DFT (LDA) predicts that a neutral O vacancy (next to 2 Sc and 1 Ta) in ScAlTa2O8 (P2/m) (24-atom cell) (remark: doubtful) has a net spin magnetisation per cell of 0.387 μB and a maximum local spin moment of 0.115 μB.

rVV10 predicts that neutral antisite Se on the Sb sublattice (site 2 of 4) in Bi2Sb4Se4Te5 (P1) (supercell size: 30 atoms) (remark: doubtful) has a net spin magnetisation per cell of 0.348 μB and a maximum local spin moment of 0.067 μB.

DFT-PBEsol predicts that a neutral Ag interstitial in Cs2AgFeCl6 (Fm-3m) (40-atom cell) (remark: not the ground state; doubtful: the moment doesn't fit the electron count, so bands are partly filled on this k-mesh) has a net spin magnetisation per cell of 17.5 μB and a maximum local spin moment of 3.633 μB.

DFT-r2SCAN gives a Fe dopant on a Cu site in NbWMoCu (F-43m) (1 of 8 replaced) (remark: doubtful: the moment doesn't fit the electron count, so bands are partly filled on this k-mesh) a net spin magnetisation per cell of 1.865 μB and a maximum local spin moment of 2.461 μB.

r²SCAN+rVV10 predicts that a Ni dopant on a vanadium site (4-fold site) in β-V2O5 (1 of 8 replaced) has a net spin magnetisation per cell of 1 μB and a maximum local spin moment of 0.746 μB.

PBEsol+D3(BJ) gives La substituting for Ba (10-fold site) in BaS3 (P21212) (1 in 8) (remark: doubtful: the moment doesn't fit the electron count, so bands are partly filled on this k-mesh) a net spin magnetisation per cell of 0.741 μB and a maximum local spin moment of 0.086 μB.

DFT-PBEsol gives a neutral Zn-site vacancy in RbAgZnS2 (Cmme) (supercell size: 40 atoms) (remark: doubtful: the moment doesn't fit the electron count, so bands are partly filled on this k-mesh) a net spin magnetisation per cell of 0.713 μB and a maximum local spin moment of 0.051 μB.

DFT-r2SCAN predicts that a Sb dopant on a Te site (site 1 of 3) in ordered MoS1.25Te0.75 (Pm) (1 of 6 replaced) has a net spin magnetisation per cell of 0.959 μB and a maximum local spin moment of 0.216 μB.